First-principles data

## Mg3 O8 V2 (space group R3̄m, #166), P_O (3-fold site), 1-in-32 replacement
DFT-PBEsol results
total spin moment ms of the cell: 1 Bohr magnetons
maximum atom-resolved spin moment: 0.286 Bohr magnetons

## Ga2Al3P2Sb3 (space group R3m), neutral P vacancy (site 2 of 2), 40-atom cell
GAM results
remark: doubtful: the moment doesn't fit the electron count, so bands are partly filled on this k-mesh
total spin moment ms of the cell: 0.599 Bohr magnetons
maximum atom-resolved spin moment: 0.065 Bohr magnetons

## zinc-blende GaSb, Ru_Ga, 1-in-16 replacement
SCAN+rVV10 results
total spin moment ms of the cell: 1 Bohr magnetons
maximum atom-resolved spin moment: 0.496 Bohr magnetons

## As2 Cd1 Cs2 Sr1 (space group P4̄m2, #115), Ge_As, 1-in-16 replacement
DFT-PBEsol results
total spin moment ms of the cell: 1 Bohr magnetons
maximum atom-resolved spin moment: 0.440 Bohr magnetons

## Li2ThTl2S4 (space group C2/m), neutral Li-on-Th antisite, 36-atom cell
DD-RSH-CAM results
remark: doubtful
total spin moment ms of the cell: 0.500 Bohr magnetons
maximum atom-resolved spin moment: 0.059 Bohr magnetons

## K2Ag2ZrTe4 (space group C222), V substituting for Zr, 1 in 4
DD-RSH-CAM results
total spin moment ms of the cell: 1 Bohr magnetons
maximum atom-resolved spin moment: 1.857 Bohr magnetons

## In4 O12 Sn3 (space group P1, #1), Mg_In (site 3 of 4), 1-in-8 replacement
TM results
total spin moment ms of the cell: 1 Bohr magnetons
maximum atom-resolved spin moment: 0.374 Bohr magnetons

## ZrSn2O6 (space group P-31m), Sc substituting for Zr, 1 in 6
r2SCAN+D3(BJ) results
total spin moment ms of the cell: 0.999 Bohr magnetons
maximum atom-resolved spin moment: 0.071 Bohr magnetons

## kesterite Cu2ZnGeS4 (space group I-4), Se substituting for Cu (site 2 of 2), 1 in 8
DFT-PBEsol results
remark: doubtful
total spin moment ms of the cell: 0.377 Bohr magnetons
maximum atom-resolved spin moment: 0.077 Bohr magnetons

## BaH2TeO2F4 (space group Pmn21), Bi substituting for Te, 1 in 4
DFT-r2SCAN results
total spin moment ms of the cell: 1 Bohr magnetons
maximum atom-resolved spin moment: 0.151 Bohr magnetons

## FeSi-type RuSi (space group P213), Ir substituting for Ru, 25% Ir
DFT-PBEsol results
remark: doubtful
total spin moment ms of the cell: 0.392 Bohr magnetons
maximum atom-resolved spin moment: 0.100 Bohr magnetons

## Al1 N6 Sc2 Y3 (space group C2/m, #12), V_Y⁰ (site 1 of 2), 36-atom simulation cell
DFT-PBEsol results
remark: doubtful: the moment doesn't fit the electron count, so bands are partly filled on this k-mesh
total spin moment ms of the cell: 1.258 Bohr magnetons
maximum atom-resolved spin moment: 0.172 Bohr magnetons

## cubic BaSnO₃ (space group Pm3̄m, #221), Sc_Sn, 1-in-8 replacement
MN15-L results
remark: doubtful
total spin moment ms of the cell: 0.333 Bohr magnetons
maximum atom-resolved spin moment: 0.038 Bohr magnetons

## ordered Cd₀.₇₅Zn₀.₂₅Te (space group I4̄2m, #121), Sb_Cd (site 1 of 2), 1-in-12 replacement
DFT-HSE06 results
remark: doubtful
total spin moment ms of the cell: 0.250 Bohr magnetons
maximum atom-resolved spin moment: 0.100 Bohr magnetons

## ordered In₀.₂₅Al₀.₇₅P₀.₅As₀.₅ (space group P4̄m2, #115), Be_Al (next to 2 As and 2 P), 1-in-12 replacement
mBEEF results
remark: doubtful
total spin moment ms of the cell: 0.385 Bohr magnetons
maximum atom-resolved spin moment: 0.053 Bohr magnetons

## ordered In₀.₈₇₅Ga₀.₁₂₅P₀.₆₂₅As₀.₃₇₅ (space group P3m1, #156), V_P⁰ (site 3 of 5), 48-atom simulation cell
DFT-r2SCAN results
remark: doubtful: the moment doesn't fit the electron count, so bands are partly filled on this k-mesh
total spin moment ms of the cell: 0.875 Bohr magnetons
maximum atom-resolved spin moment: 0.075 Bohr magnetons